Calculated properties

Q: What does r²SCAN+rVV10 give for In2PSBr (space group P3m1)?
A: The total magnetic moment per atom is 0.00 Bohr magnetons per atom.

When HgF (I4/mmm) is measured, the formation enthalpy is -485.34 kJ/mol for Hg2F2 (298 K).
Q: What does optB86b-vdW give for dimercury difluoride (space group I4/mmm)?
A: The formation energy from the elements is -1.25 eV atom⁻¹.

Task: estimate the r²SCAN+rVV10 result for ScKSeS (space group R3m).
Answer: average volume per atom 24.1 A^3/atom

Task: estimate the r²SCAN+rVV10 result for Tl2S (space group P63/mmc).
Answer: total magnetic moment per atom 0.00 Bohr magnetons per atom

Q: What does r2SCAN give for CdCaLi (space group Cmcm)?
A: The width of the photon-energy range with indefinite permittivity is 0.00 eV, the C* is 4, the lightness in CIE L*a*b* colour space is 91, the color coordinate a* is -1, the CIE b* is 4 and the smallest eigenvalue of the plasma frequency tensor is 3.99 eV.

Q: What does PBEsol give for AlNaSiS4 (space group I-4)?
A: The crystal density is 2.22 g/cm3.

Q: What does r2SCAN give for Sn3NiSr (space group I4mm)?
A: The ρ(300 K) for 8 nm × 8 nm wire from r2SCAN is 40.7 μΩ cm.

Task: estimate the r2SCAN result for LaFe3CoP12 (space group R-3).
Answer: crystal density 5.16 g/cm3 and cohesive energy per atom 4.34 eV atom⁻¹

Q: What does anisotropic Eliashberg theory in PBEsol give for AlGa (space group P63/mmc)?
A: The superconducting transition temperature from anisotropic Eliashberg theory is 4.3 K.

Task: estimate the DD-r²SCANH with spin-orbit coupling result for Pb2BrCl3 (space group Pmc21).
Answer: computed band-gap energy 4.45 eV

Task: estimate the r²SCAN+rVV10 result for CaAl2Si2-type Cd2BaAs2.
Answer: m_h* along the heaviest direction 0.62 mₑ, energy separation between the highest and second-highest valence bands at the VBM k-point 0.00 eV, smallest splitting between the lowest and next conduction bands near the conduction band minimum 0.07 eV, minimum splitting between the top two valence bands near the VBM 0.00 eV, mean effective mass m* of the heavier charge carrier 0.36 mₑ and contrast between electron and hole directions 4.8

Task: estimate the HSE06+D3 result for Si3H2S (space group C2/m).
Answer: computed lowest direct bandgap 1.88 eV, crystal density 1.80 g/cm3 and energy relative to competing phases 105 meV atom⁻¹

As measured, ZnSiAs2 (I-42d) has a density of 4.715 g/cm³ (chalcopyrite, X-ray).
Task: estimate the r²SCAN+rVV10 result for chalcopyrite zinc silicon diarsenide.
Answer: crystal density 4.75 g/cm3, energy relative to competing phases -111 meV atom⁻¹ and cohesive energy per atom 3.42 eV atom⁻¹

Q: What does r2SCAN give for NaLuW (space group I-4) (remark: without LO-TO splitting)?
A: The highest-frequency Γ mode without LO–TO splitting is 922 cm^-1.

Q: What does r2SCAN give for InS2H (space group Pmn21)?
A: The formation energy from the elements is -0.53 eV atom⁻¹.

Q: What does HSE06 give for Th2CN4 (space group P63/mmc)?
A: The computed band-gap energy is 3.13 eV.